Q: What does r2SCAN+rVV10 give for AsO2 (#62)?
A: The 11 component of the elastic stiffness tensor in Voigt notation is 44.8 GPa, the 12 component of the elastic stiffness tensor in Voigt notation is 23.9 GPa, the 13 component of the elastic stiffness tensor in Voigt notation is 21.0 GPa, the 22 component of the elastic stiffness tensor in Voigt notation is 187 GPa, the 23 component of the elastic stiffness tensor in Voigt notation is 41.8 GPa and the 33 component of the elastic stiffness tensor in Voigt notation is 65.4 GPa.

Task: estimate the r2SCAN+rVV10 result for Na2CdPdCl6 (P1).
Answer: zz component of the Cd electric-field-gradient tensor in its principal axis system -15.4 ×10²¹ V/m² and Cd-site field-gradient asymmetry parameter 0.11

Q: What does DFT-r2SCAN give for BaIn4Pd2Pt (#166)?
A: The ρλ along the worst axis is 47.5 ×10⁻¹⁶ Ω m².

Q: What does r2SCAN+rVV10 give for BaCuSbTe3 (#11)?
A: The Pugh's ductility index (B/G) is 1.75, the longitudinal speed of sound is 3.26 km/s, the S-wave velocity VS is 1.86 km/s, the Debye velocity is 2.06 km/s, the θ_Debye is 193 K and the minimal lattice thermal conductivity (k_min) is 0.38 W/m-K.

Q: What does r2SCAN+U give for Cu3Mn3O16Te2 (#8)?
A: The total magnetic moment per atom is 0.33 Bohr magnetons per atom.

Q: What does DFT-r2SCAN give for BiZnZr6 (#200)?
A: The net spin moment with SOC is 0.90 μB per formula unit.

Q: What does r2SCAN+U give for CoLa5O16Re3 (#2)?
A: The compression modulus is 152 GPa.

Task: estimate the DFT-r2SCAN result for La3O8PuRb4 (#166).
Answer: electron effective mass in the ab plane 0.98 m0 and electron effective mass along c 0.93 m0

Task: estimate the r2SCAN+U+rVV10 result for CoFr3O3 (#11).
Answer: electron DOS mass mde 2.9 m0, Nc at room temperature 1.2e+20 cm⁻³, separation between the lowest conduction band and the next one of the same spin 0.00 eV, mh 17 m0, mdh* 11 m0 and Nv at room temperature 8.9e+20 cm⁻³

Q: What does r2SCAN+rVV10 give for Bi4MnS7 (#12)?
A: The separation of the two highest valence bands in the VBM spin channel is 0.40 eV.

Q: What does DFT-r2SCAN give for CuS3SrY (#62)?
A: The shortest Cu–S distance is 2.32 Å, the shortest Y–S distance is 2.72 Å and the shortest Sr–S distance is 3.00 Å.

Task: estimate the DFT-r2SCAN result for Ac2InLi3Pb4 (#115).
Answer: 6d-projected local density of states at the Fermi level per eV per actinium atom 0.17, 5f-projected local density of states at the Fermi level per eV per actinium atom 0.040, 5s-projected local density of states at the Fermi level per eV per indium atom 0.009, 5p-projected local density of states at the Fermi level per eV per indium atom 0.023, 6s-projected local density of states at the Fermi level per eV per lead atom 0.014 and 6p-projected local density of states at the Fermi level per eV per lead atom 0.18